DFT results

Compound & Space group & System & Functional & 867 nm refractive index calculated with the HSE06 hybrid functional & HSE06 birefringence at 867 nm \\
\hline
Cd4BeTe5 & I-4 & wavelength: 867 & HSE06 & 2.72 & 0.014 \\